formula & space group & case & functional & remark & result \\
\hline
ordered Hf0.5Zr0.5O2 & Cmmm & Pt_Zr & r2SCAN & this charge state isn't settled & Bader charge on Pt for defect charge state q = -2 0.96 e \\
tetragonal BaTiO3 & P4mm & interstitial Pt & r2SCAN & the perfect host is probably unstable at 0 K & Bader charge on Pt for defect charge state q = +4 1.16 e; Bader charge on Pt for defect charge state q = +3 1.00 e; Bader charge on Pt for defect charge state q = +2 0.76 e \\